Calculated properties

Q: What does r2SCAN+rVV10 give for La3SiTe2 in Fddd?
A: The plasma frequency is 2.95 eV, the rms Fermi velocity is 5.40 ×10⁵ m/s, the resistivity times mean free path is 31.6 ×10⁻¹⁶ Ω m², the lowest plasma frequency is 2.85 eV, the highest plasma frequency is 3.06 eV and the resistivity times mean free path along best axis is 29.1 ×10⁻¹⁶ Ω m².

Q: What does r²SCAN give for Pd6CuZn5 in Cmmm?
A: The plasma frequency is 6.48 eV, the rms Fermi velocity is 10.6 ×10⁵ m/s, the resistivity times mean free path is 12.9 ×10⁻¹⁶ Ω m², the lowest plasma frequency is 5.50 eV, the highest plasma frequency is 7.84 eV and the resistivity times mean free path along best axis is 8.96 ×10⁻¹⁶ Ω m².

Q: What does r²SCAN give for Hf2Ni3 in I4/mmm?
A: The plasma frequency is 3.70 eV, the rms Fermi velocity is 3.97 ×10⁵ m/s, the resistivity times mean free path is 15.2 ×10⁻¹⁶ Ω m², the lowest plasma frequency is 2.94 eV, the highest plasma frequency is 4.03 eV and the resistivity times mean free path along best axis is 12.7 ×10⁻¹⁶ Ω m².

Q: What does r2SCAN+rVV10 give for Ba3SrNi2 in C2/m?
A: The plasma frequency is 1.38 eV, the rms Fermi velocity is 2.18 ×10⁵ m/s, the resistivity times mean free path is 62.6 ×10⁻¹⁶ Ω m², the lowest plasma frequency is 1.13 eV, the highest plasma frequency is 1.52 eV and the resistivity times mean free path along best axis is 47.7 ×10⁻¹⁶ Ω m².

Q: What does r²SCAN give for Ba2AgZn3 in Fmmm?
A: The plasma frequency is 3.87 eV, the rms Fermi velocity is 5.19 ×10⁵ m/s, the resistivity times mean free path is 18.8 ×10⁻¹⁶ Ω m², the lowest plasma frequency is 3.58 eV, the highest plasma frequency is 4.06 eV and the resistivity times mean free path along best axis is 18.5 ×10⁻¹⁶ Ω m².

Task: estimate the r²SCAN result for PdPt3 in I4/mmm.
Answer: plasma frequency 6.85 eV, rms Fermi velocity 4.40 ×10⁵ m/s, resistivity times mean free path 5.57 ×10⁻¹⁶ Ω m², lowest plasma frequency 6.35 eV, highest plasma frequency 7.09 eV and resistivity times mean free path along best axis 5.36 ×10⁻¹⁶ Ω m²

Task: estimate the r²SCAN result for Y6Mg5Au in Cmmm.
Answer: plasma frequency 2.74 eV, rms Fermi velocity 3.09 ×10⁵ m/s, resistivity times mean free path 21.7 ×10⁻¹⁶ Ω m², lowest plasma frequency 2.37 eV, highest plasma frequency 2.93 eV and resistivity times mean free path along best axis 19.0 ×10⁻¹⁶ Ω m²

Q: What does r²SCAN give for CaPdGe2 in Immm?
A: The plasma frequency is 3.39 eV, the rms Fermi velocity is 5.00 ×10⁵ m/s, the resistivity times mean free path is 23.7 ×10⁻¹⁶ Ω m², the lowest plasma frequency is 2.06 eV, the highest plasma frequency is 4.75 eV and the resistivity times mean free path along best axis is 12.7 ×10⁻¹⁶ Ω m².

Task: estimate the r²SCAN result for La2Pt3Al5 in Ibam.
Answer: plasma frequency 2.37 eV, rms Fermi velocity 2.75 ×10⁵ m/s, resistivity times mean free path 27.6 ×10⁻¹⁶ Ω m², lowest plasma frequency 1.93 eV, highest plasma frequency 2.77 eV and resistivity times mean free path along best axis 21.4 ×10⁻¹⁶ Ω m²

Task: estimate the r²SCAN result for LaNiAl4 in Pmma.
Answer: plasma frequency 3.15 eV, rms Fermi velocity 3.36 ×10⁵ m/s, resistivity times mean free path 18.3 ×10⁻¹⁶ Ω m², lowest plasma frequency 2.84 eV, highest plasma frequency 3.39 eV and resistivity times mean free path along best axis 16.7 ×10⁻¹⁶ Ω m²

Task: estimate the r²SCAN result for ZrPd3Ge2 in Pmc2_1.
Answer: plasma frequency 2.68 eV, rms Fermi velocity 2.89 ×10⁵ m/s, resistivity times mean free path 21.1 ×10⁻¹⁶ Ω m², lowest plasma frequency 2.40 eV, highest plasma frequency 3.15 eV and resistivity times mean free path along best axis 15.7 ×10⁻¹⁶ Ω m²

Task: estimate the r²SCAN result for Sc4Ir2Zn in R-3m.
Answer: plasma frequency 3.77 eV, rms Fermi velocity 3.92 ×10⁵ m/s, resistivity times mean free path 14.1 ×10⁻¹⁶ Ω m², lowest plasma frequency 3.54 eV, highest plasma frequency 3.88 eV and resistivity times mean free path along best axis 13.4 ×10⁻¹⁶ Ω m²

Task: estimate the r²SCAN result for NiPd3Cu4 in P4/mmm.
Answer: plasma frequency 5.02 eV, rms Fermi velocity 4.99 ×10⁵ m/s, resistivity times mean free path 12.5 ×10⁻¹⁶ Ω m², lowest plasma frequency 4.91 eV, highest plasma frequency 5.07 eV and resistivity times mean free path along best axis 12.1 ×10⁻¹⁶ Ω m²

Q: What does r²SCAN give for Ca3Al4Si2 in C2/m?
A: The plasma frequency is 3.00 eV, the rms Fermi velocity is 5.08 ×10⁵ m/s, the resistivity times mean free path is 29.4 ×10⁻¹⁶ Ω m², the lowest plasma frequency is 2.70 eV, the highest plasma frequency is 3.33 eV and the resistivity times mean free path along best axis is 23.5 ×10⁻¹⁶ Ω m².

Task: estimate the r²SCAN result for ThRu2Si2 in I4/mmm.
Answer: plasma frequency 4.50 eV, rms Fermi velocity 5.50 ×10⁵ m/s, resistivity times mean free path 14.3 ×10⁻¹⁶ Ω m², lowest plasma frequency 3.59 eV, highest plasma frequency 5.92 eV and resistivity times mean free path along best axis 8.97 ×10⁻¹⁶ Ω m²

Task: estimate the r²SCAN result for La2Mg12Ga7 in P-3.
Answer: plasma frequency 3.16 eV, rms Fermi velocity 4.71 ×10⁵ m/s, resistivity times mean free path 24.3 ×10⁻¹⁶ Ω m², lowest plasma frequency 2.56 eV, highest plasma frequency 4.10 eV and resistivity times mean free path along best axis 15.2 ×10⁻¹⁶ Ω m²